Y8PtSe3S4 in R-3m, neutral H interstitial, 32-atom cell by PBEsol → density of states within about 0.4 eV of the Fermi level 0.424 states/eV per atom
β-molybdenum digermanide in I4/mmm, lutetium substitutional on molybdenum (Lu$_\text{Mo}$), on 1 of 9 sublattice sites by HSE06 → density of states within about 0.4 eV of the Fermi level 0.211 states/eV per atom
hexagonal niobium disulfide in P-6m2 by HSE06+D3(BJ) → density of states within about 0.4 eV of the Fermi level 0.613 states/eV per atom
hexagonal CaLa$_3$Te$_4$ in P6$_3$/mmc, neutral lanthanum on the calcium site (La$_\text{Ca}$), 64-site supercell by r²SCAN → density of states within about 0.4 eV of the Fermi level 0.617 states/eV per atom
cubic NpAl$_2$ in Fd-3m, tantalum substitutional on neptunium (Ta$_\text{Np}$), on 1 of 8 sublattice sites by LDA → density of states within about 0.4 eV of the Fermi level 1.832 states/eV per atom, spin polarisation near the Fermi level 59.47 %, net spin moment of the cell 27.18 μB, largest spin moment on one atom 3.609 μB
FeCo2AlC in P2/m by HISS (remark: doubtful: the cell isn't fully relaxed) → density of states within about 0.4 eV of the Fermi level 0.111 states/eV per atom, spin polarisation near the Fermi level 37.68 %, largest spin moment on one atom 2.673 μB
orthorhombic LaCuIn$_3$ in Fmm2 by HSE06 → density of states within about 0.4 eV of the Fermi level 0.286 states/eV per atom, shear modulus (Hill average) 32.39 GPa, Young's modulus (Hill average) 83.51 GPa, Poisson's ratio (Hill average) 0.289, longitudinal speed of sound in a polycrystal 3.805 km/s, transverse speed of sound in a polycrystal 2.072 km/s
B2 rhodium aluminide in Pm-3m, lithium substitutional on rhodium (Li$_\text{Rh}$), on 1 of 32 sublattice sites by r²SCAN+rVV10+SOC → density of states within about 0.4 eV of the Fermi level 0.279 states/eV per atom
hexagonal ScTi$_3$In$_3$ in P6$_3$/m by PBEsol → density of states within about 0.4 eV of the Fermi level 1.023 states/eV per atom, shear modulus (Hill average) 25.43 GPa, Young's modulus (Hill average) 69.94 GPa, elastic constant C11 136.1 GPa, elastic constant C12 66.63 GPa, elastic constant C13 66.97 GPa
tetragonal TiCoAl$_2$ in P4/mmm, neutral cobalt on the titanium site (Co$_\text{Ti}$), 32-site supercell by HSE06 → density of states within about 0.4 eV of the Fermi level 0.291 states/eV per atom, spin polarisation near the Fermi level 2.26 %, net spin moment of the cell 7.229 μB, largest spin moment on one atom 1.900 μB
trigonal YIrZn in P31m by r²SCAN+SOC → density of states within about 0.4 eV of the Fermi level 0.466 states/eV per atom
tetragonal La$_2$Au$_3$ZnGa$_4$ in P-4m2 by PBEsol → density of states within about 0.4 eV of the Fermi level 0.464 states/eV per atom
triclinic Au$_{10}$Zn$_2$Bi in P-1, aluminum substitutional on zinc (Al$_\text{Zn}$) (site 1 of 2), on 1 of 4 sublattice sites by r²SCAN → density of states within about 0.4 eV of the Fermi level 0.306 states/eV per atom
HfTi4NbN6 in P3m1, neutral N vacancy (site 5 of 6), 48-atom cell by PBEsol → density of states within about 0.4 eV of the Fermi level 0.402 states/eV per atom
tetragonal Sr$_2$Rh$_2$GeSi in P4mm, neutral silicon interstitial (Si$_\text{i}$), 24-site supercell by PBEsol → density of states within about 0.4 eV of the Fermi level 0.451 states/eV per atom
tetragonal TaRh$_2$Ga in P4/mmm, neutral rhodium monovacancy (V$_\text{Rh}$), 32-site supercell by r²SCAN → density of states within about 0.4 eV of the Fermi level 0.482 states/eV per atom